formula; system; functional; remark; activation energy for diffusion [eV]
added chlorine atom in amorphous Ta50C25N25; in one cell, at the highest saddle of the easiest endless path, with nearby atoms Ta 2.34, Ta 2.35, Ta 2.35, N 2.57, Ta 2.57 Å away, without zero-point energy; DFT-r2SCAN; "not checked against measurements; the glass itself settled at a site, which makes this unsure; a most stable site has a host atom moved to another place, and a lower one may have been missed; for H in metallic glasses such barriers are mostly above the measured ones; a learned potential made the glass"; 3.79
an extra C atom in amorphous TiN; mean over cells, without zero-point energy; PBEsol on rescaled r2SCAN geometries; "not checked against measurements; a site's energy may be too low, if the glass itself settled; a most stable site has a host atom moved to another place, and a lower one may have been missed; leaves out a cell with no converged saddle; for H in metallic glasses such barriers are mostly above the measured ones; a learned potential made the glass"; 3.47
added nitrogen atom in amorphous TiN; averaged over structural models, ZPE neglected; DFT-r2SCAN; "not checked against measurements; a most stable site has a host atom moved to another place, and a lower one may have been missed; exchange with the host's own atoms wasn't searched, and may be easier; for H in metallic glasses such barriers are mostly above the measured ones; a learned potential made the glass"; 3.64
added nitrogen atom in amorphous Ru50Ta50; averaged over structural models, ZPE neglected; RPBE on rescaled r2SCAN geometries; "not checked against measurements; a most stable site has a host atom moved to another place, and a lower one may have been missed; for H in metallic glasses such barriers are mostly above the measured ones; a learned potential made the glass"; 1.65
added nitrogen atom in amorphous Ru70Ta30; in one cell, at the highest saddle of the easiest endless path, with nearby atoms Ru 1.97, Ru 2.00, Ru 2.01, Ru 2.09, Ta 2.13, Ta 2.59 Å away, without zero-point energy; DFT-r2SCAN; "not checked against measurements; the glass itself settled at a site, which makes this unsure; a most stable site has a host atom moved to another place, and a lower one may have been missed; for H in metallic glasses such barriers are mostly above the measured ones; a learned potential made the glass"; 1.59
added argon atom in amorphous Ti35Al15N50; in one cell, at the highest saddle of the easiest endless path, with nearby atoms Ti 2.20, Al 2.32, Ti 2.33, N 2.41 Å away, without zero-point energy; RPBE on rescaled r2SCAN geometries; "not checked against measurements; a most stable site has a host atom moved to another place, and a lower one may have been missed; for H in metallic glasses such barriers are mostly above the measured ones; a learned potential made the glass"; 3.76
added argon atom in amorphous Ti35Si22N43; in one cell, at the highest saddle of the easiest endless path, with nearby atoms Ti 2.49, N 2.51, Ti 2.52, N 2.56, Si 2.56, Si 2.63, N 2.68, N 2.68, N 2.78, Ti 3.00 Å away, without zero-point energy; DFT-r2SCAN; "not checked against measurements; a most stable site has a host atom moved to another place, and a lower one may have been missed; for H in metallic glasses such barriers are mostly above the measured ones; a learned potential made the glass"; 4.60
added chlorine atom in amorphous TiN; in one cell, at the highest saddle of the easiest endless path, with nearby atoms Ti 2.23, Ti 2.39, Ti 2.46, Ti 2.54, N 2.55, Ti 2.66, Ti 2.76 Å away, without zero-point energy; PBEsol on rescaled r2SCAN geometries; "not checked against measurements; the glass itself settled at a site, which makes this unsure; a site's energy may be too low, if the glass itself settled; a most stable site has a host atom moved to another place, and a lower one may have been missed; one hop may have a higher saddle; the chain of hops may not join up in DFT; for H in metallic glasses such barriers are mostly above the measured ones; a learned potential made the glass"; 4.67
an extra O atom in amorphous W2N; in one cell, at the highest saddle of the easiest endless path, with nearby atoms W 1.94, W 1.97, W 1.99 Å away, without zero-point energy; DFT-r2SCAN; "not checked against measurements; the glass itself settled at a site, which makes this unsure; a cell of the glass isn't fully settled; the settled glass's own saddles weren't calculated, which makes the barrier unsure; a most stable site has a host atom moved to another place, and a lower one may have been missed; for H in metallic glasses such barriers are mostly above the measured ones; a learned potential made the glass"; 3.15